| Formula | Symmetry | Case | Functional | Result |
|---|---|---|---|---|
| PdK4Se4 | Ama2 | - | r2SCAN+rVV10 | ρ_calc 3.16 g/cm^3; E_coh 3.08 eV/atom |
| CrLaGe3 | P63/mmc | - | GGA-PBE | ρ_calc 7.05 g/cm^3; formation energy with respect to competing phases -6 meV per atom; E_coh 4.36 eV/atom; Fermi-level density of states 0.44 per eV per atom |
| Pt6Ge | P4/mmm | spin-paired calculation | r2SCAN meta-GGA | ρ_calc 18.55 g/cm^3; E_coh 5.58 eV/atom; Fermi-level density of states 0.75 per eV per atom |
| BC4 | R-3m | - | GGA-PBE | ρ_calc 3.22 g/cm^3; formation energy with respect to competing phases 300 meV per atom; E_coh 7.27 eV/atom; Fermi-level density of states 0.15 per eV per atom |